Calculated properties

When the (112̄2) surface of magnesium copper germanide Mg₂Cu₃Ge in No. 194 is calculated with r2SCAN meta-GGA, the work function φ is 4.21 eV.